Task: estimate the LDA result for indium-doped wurtzite AlN (16.7% of cation sites) (film orientation (0001), biaxial strain 0%, one Al<sub>40</sub>In<sub>8</sub>N<sub>48</sub> SQS, switching path: uniform, via layered hexagonal) (remark: not checked against measurements).
Answer: polarisation switching barrier 489.6 meV per formula unit, E<sub>reversed</sub> − E<sub>initial</sub> (dopants fixed in place) 0.2 meV per formula unit and P<sub>s</sub> = ΔP/2 along the c axis 132.1 μC/cm2

Q: What does LDA give for polar orthorhombic (Pca21) HfO2 with Al on 6.25% of the cation sites and compensating vacancies on 1.56% of the O sites, with the dopants filling adjacent cation planes in turn, normal to the polar phase's b axis (stress-free, Hf30Al2O63 cell, lowest unconstrained path found for polarization reversal in 32 formula units) (remark: not checked against measurements)?
A: The polarisation switching barrier is 20.2 meV per formula unit.

Q: What does HSE06 on r2SCAN+rVV10 geometries give for wurtzite-type GaN containing O at 6.25% of anion sites and charge-balancing cation vacancies at 2.08% of cation sites (no applied stress, Ga<sub>47</sub>N<sub>45</sub>O<sub>3</sub> supercell, polarization reversed uniformly by way of the layered hexagonal phase) (remark: not checked against measurements)?
A: The polarisation switching barrier is 452.7 meV per formula unit.

Q: What does HSE06 on r2SCAN+rVV10 geometries give for polar orthorhombic (Pca21) ZrO2 with Si on 6.25% of the cation sites and uncompensated vacancies on 3.12% of the O sites (stress-free, one quasi-random Zr30Si2O62 cell, uniform polarization reversal with oxygen crossing the cation planes, through Pbcm) (remark: not checked against measurements)?
A: The polarisation switching barrier is 201.7 meV per formula unit.

Task: estimate the LDA result for scandium-doped wurtzite AlN (16.7% of cation sites) (film orientation (0001), +1% biaxial strain, single quasi-random Al<sub>40</sub>Sc<sub>8</sub>N<sub>48</sub> supercell, lowest unconstrained path located for switching 48 formula units) (remark: not checked against measurements).
Answer: polarisation switching barrier 74.4 meV per formula unit

Task: estimate the PBEsol result for Hf-substituted wurtzite AlN (cation-site fraction 6.25%) with compensating cation vacancies (cation-site fraction 2.08%) (no applied stress, one quasirandom Al<sub>44</sub>Hf<sub>3</sub>N<sub>48</sub> supercell, lowest-energy route found for polarity inversion of 48 f.u., path unconstrained) (remark: not checked against measurements).
Answer: polarisation switching barrier 77.9 meV per formula unit

Q: What does PBEsol give for Zr-substituted wurtzite AlN (cation-site fraction 12.5%) with compensating cation vacancies (cation-site fraction 4.17%) (σ = 0, Al<sub>40</sub>Zr<sub>6</sub>N<sub>48</sub> SQS (one configuration), homogeneous P reversal, wurtzite → h-BN-like → inverted wurtzite) (remark: not checked against measurements)?
A: The polarisation switching barrier is 115.4 meV per formula unit, the E<sub>reversed</sub> − E<sub>initial</sub> (dopants fixed in place) is 5.3 meV per formula unit and the P<sub>s</sub> = ΔP/2 along the c axis is 115.6 μC/cm2.

Q: What does r2SCAN give for Ca and Si co-doped wurtzite AlN (4.17% and 4.17% of cation sites, respectively) (no applied stress, one quasirandom Al<sub>44</sub>Ca<sub>2</sub>Si<sub>2</sub>N<sub>48</sub> supercell, lowest-energy route found for polarity inversion of 48 f.u., path unconstrained) (remark: not checked against measurements)?
A: The polarisation switching barrier is 84.8 meV per formula unit.